Calculations on a hafnium dopant on a titanium site in TiWAl₆ (P4/mmm) (1-in-4 replacement) with PBEsol (remark: doubtful: it includes the strain energy of another functional's geometry) yield a ΔE_sub of 0.2 eV. Calculations on O substituting for S (next to 6 Zr) in ZrWCS (P-6m2) (1 in 8) with PBEsol yield a ΔE_sub of -1.3 eV. Calculations on Ga substituting for Si in SnGeSi (P-3m1) (1 in 8) with PBE (remark: doubtful: it includes the strain energy of another functional's geometry) yield a ΔE_sub of -0.2 eV. Calculations on a nickel dopant on a copper site in khatyrkite (Al₂Cu) (1-in-8 replacement) with MACE-MPA-0 (machine-learned potential) yield a ΔE_sub of -1.1 eV. With LDA, we obtain for a mercury dopant on an indium site in Sc₃InGa₂N₆ (Cm) (1-in-4 replacement) (remark: doubtful: it includes the strain energy of another functional's geometry) a ΔE_sub of 3.1 eV. Calculations on an iodine dopant on a selenium site in ordered Hg₀.₅Zn₀.₅S₀.₅Se₀.₅ (Pmm2) (1-in-8 replacement) with revPBE (remark: doubtful: it includes the strain energy of another functional's geometry) yield a ΔE_sub of 0.7 eV. Calculations on a substitutional platinum atom in fcc Ag (1-in-27 replacement) with PW91 (remark: doubtful: it includes the strain energy of another functional's geometry) yield a ΔE_sub of -0.2 eV. With PBE, we obtain for a nitrogen dopant on an oxygen site (site 1 of 5) in Y₂GeSiO₇ (Cm) (1-in-21 replacement) a ΔE_sub of 5.0 eV. Calculations on Ni substituting for Ir in Ir2Zn11 (I-43m) (1 in 4) with LAK (remark: doubtful: it includes the strain energy of another functional's geometry) yield a ΔE_sub of 0.5 eV. With PBEsol, we obtain for Si substituting for Al in fluorite-type PtAl2 (Fm-3m) (1 in 16) a ΔE_sub of 0.3 eV. With MACE-MPA-0+D3(BJ) (machine-learned potential), we obtain for a gallium dopant on a tin site in t-BaSnF₄ (1-in-4 replacement) a ΔE_sub of 0.8 eV. Calculations on In substituting for Ge in GeSb2Se4 (R3m) (1 in 4) with LDA (remark: doubtful) yield a ΔE_sub of -0.5 eV. Calculations on a sulfur dopant on a phosphorus site (site 2 of 2) in Ti₂P (P31m) (1-in-9 replacement) with PBE (remark: doubtful: it includes the strain energy of another functional's geometry) yield a ΔE_sub of 0.4 eV. Calculations on an oxygen dopant on a nitrogen site (next to 2 Ti and 4 Zr) in ordered Zr₀.₅Ti₀.₅N (P2/m) (1-in-16 replacement) with PBEsol yield a ΔE_sub of -1.6 eV. Calculations on a zirconium dopant on a titanium site (site 2 of 3) in ordered TiPtGe₀.₇₅Si₀.₂₅ (Amm2) (1-in-8 replacement) with PBEsol yield a ΔE_sub of -0.2 eV. Calculations on an arsenic dopant on an oxygen site in beta-TaNO (P2₁/c) (1-in-8 replacement) with PBE yield a ΔE_sub of 8.3 eV. With PBE, we obtain for a silicon dopant on a phosphorus site in high-temperature tetragonal NbPO₅ (1-in-4 replacement) (remark: doubtful: it includes the strain energy of another functional's geometry) a ΔE_sub of 0.7 eV. With PBEsol, we obtain for an oxygen dopant on a phosphorus site in WP (P6̄m2) (1-in-18 replacement) a ΔE_sub of 0.5 eV. Calculations on a selenium dopant on a tellurium site in InTe (I4/mcm) ((001)-oriented, in-plane biaxial strain of +1%, 1 of 16 sites doped) with PBEsol yield a ΔE_sub of -0.2 eV. Calculations on an antimony dopant on a titanium site (site 1 of 2) in BaSr₂Ti₃O₉ (P3̄m1) (1-in-9 replacement) with revPBE (remark: doubtful: it includes the strain energy of another functional's geometry) yield a ΔE_sub of 7.1 eV. Calculations on Ti substituting for Y (site 3 of 3) in Y3In2Al2GaN8 (Cm) (1 in 6) with PBEsol yield a ΔE_sub of -0.1 eV. With SevenNet-0+D3(BJ) (machine-learned potential), we obtain for a bromine dopant on a tellurium site (site 2 of 3) in a sheet of ordered BiSbSe₁.₅Te₁.₅ (1-in-6 replacement) a ΔE_sub of -0.9 eV. With PET-OMat-S+D3(BJ) (machine-learned potential), we obtain for a titanium dopant on an yttrium site in YLuO₃ (P3m1) (1-in-6 replacement) a ΔE_sub of 2.5 eV. Calculations on Fe substituting for Si (site 1 of 2) in HfSiO4 (P21) (1 in 4) with r2SCAN (remark: doubtful: it includes the strain energy of another functional's geometry) yield a ΔE_sub of 6.0 eV. With PBE, we obtain for a silicon dopant on an indium site in ordered Sc₀.₅In₀.₅N (P4/mmm) (1-in-8 replacement) (remark: doubtful: it includes the strain energy of another functional's geometry) a ΔE_sub of -1.0 eV. Calculations on an arsenic dopant on a silicon site (site 1 of 3) in GeSi₅ (I4̄m2) (1-in-25 replacement) with PBEsol yield a ΔE_sub of 0.4 eV. Calculations on a zinc dopant on an aluminum site (site 1 of 2) in hexagonal Laves phase ZrAl₂ (1-in-24 replacement) with PET-OMat-S (machine-learned potential) yield a ΔE_sub of 0.1 eV. With r2SCAN, we obtain for a tin dopant on a germanium site in Si₄C₃Ge (Amm2) (1-in-4 replacement) a ΔE_sub of 2.3 eV. Calculations on a tin dopant on a lead site in Ag₅Pb₂O₆ (P3̄1m) (1-in-4 replacement) with LDA (remark: doubtful: it includes the strain energy of another functional's geometry) yield a ΔE_sub of -1.8 eV. Calculations on Ti substituting for Ta in HfTaV4 (F-43m) (1 in 4) with PET-OMAD-S (machine-learned potential) yield a ΔE_sub of 0.4 eV. With vdW-DF-cx, we obtain for an antimony dopant on a molybdenum site (site 2 of 2) in TiMo₂NbS₈ (P3m1) (1-in-6 replacement) (remark: doubtful: it includes the strain energy of another functional's geometry) a ΔE_sub of 4.9 eV. Calculations on a chlorine dopant on a sulfur site (next to 3 Zr) in ZrPtS₂Se₂ (P3m1) (1-in-8 replacement) with PET-MAD-S 1.6 (machine-learned potential) (remark: doubtful: it includes the strain energy of another functional's geometry) yield a ΔE_sub of -0.4 eV.